First-principles data

* ZrCl4 adsorbed on β-Si3N4(0001) with 6.0 Si-H and 6.0 NH per nm², coverage 0.67 per nm², intact: r2SCAN+rVV10 sum of the net atomic Bader charges over the adsorbate -0.04 e, vacuum-level change caused by the adsorbate 0.49 eV
* reaction SiN(CH3)2* + H* → HN(CH3)2* + Si* on Ni/Si-terminated NiSi(010) (axes b < a < c): harmonic transition-state theory on r2SCAN+rVV10//rev-vdW-DF2 (remark: the same calculation in rev-vdW-DF2 missed its lab check on barriers; the saddle is only one stage's, and another may be higher; DFT didn't follow the whole path) log10 of the forward rate constant in s⁻¹ at 200 °C, per site at unit coverages -6.1, log10 of the forward rate constant in s⁻¹ at 300 °C, per site at unit coverages -2.7, log10 of the forward rate constant in s⁻¹ at 400 °C, per site at unit coverages -0.2, log10 kb (s⁻¹ per site, unit coverages) at 300 °C 0.8